{"formula": "alpha-quartz GeO2", "sg": "P3121", "case": "Se on O's site", "xc": "r2SCAN meta-GGA", "remark": "this charge state isn't settled", "QTAIM charge of the Se atom with the defect in the +4 charge state [e]": 1.44, "QTAIM charge of the Se atom with the defect in the +3 charge state [e]": 0.95, "QTAIM charge of the Se atom with the defect in the +2 charge state [e]": 0.24, "QTAIM charge of the Se atom with the defect in the +1 charge state [e]": -0.13, "QTAIM charge of the Se atom with the defect in the 0 charge state [e]": -0.55}
{"formula": "tetragonal PbTiO3", "case": "O-site Se (Se_O), substitutional site 1b, coordination number 1 with Ti ligands, mean bond length at the site 1.76 Å", "xc": "r2SCAN meta-GGA", "QTAIM charge of the Se atom with the defect in the +6 charge state [e]": 1.42, "QTAIM charge of the Se atom with the defect in the +1 charge state [e]": -0.68, "QTAIM charge of the Se atom with the defect in the 0 charge state [e]": -0.94}
{"formula": "InAs(110) surface without adsorbates", "case": "neutral Se atom on As's site, 1.57 nm² surface cell", "xc": "r²SCAN+rVV10", "q_Bader(Se), first atomic layer [e]": -0.83, "Bader charge of the Se atom in the second atomic layer [e]": -0.87, "Se Bader charge, third atomic layer [e]": -0.88, "Bader atomic charge of Se in the fourth atomic layer from the surface [e]": -0.86, "Bader charge of Se in the sixth atomic layer [e]": -0.87}